Simulation summary

r2SCAN+rVV10 predicts that BaMnGe (space group P4/nmm) (-2% biaxial strain in the (100) plane) has a magnetic moment of 1.33 μB/atom.
vdW-DF2 gives Ti3WO8 (space group Immm) a magnetic moment of 0.09 μB/atom.
r2SCAN+SOC gives V2CO (space group P4/mmm) (remark: not the ground state; doubtful) a magnetic moment of 0.30 μB/atom.
r²SCAN gives BaVNiP2 (space group I-4m2) (+1.6% biaxial strain in the (110) plane, other dimensions held) a magnetic moment of 0.21 μB/atom.
r²SCAN predicts that full-Heusler MnRh2Sb (space group Fm-3m) has a magnetic moment of 1.38 μB/atom.
HISS predicts that YCuMnGe2 (space group I-4m2) (+1.5% uniaxial strain along [110]) has a magnetic moment of 0.82 μB/atom.
HSE predicts that HfIrCoAl (space group F-43m) has a magnetic moment of 0.25 μB/atom.
HSE gives MnAg2AuS4 (space group I-42m) (+0.5% biaxial strain in the (001) plane) a magnetic moment of 0.25 μB/atom.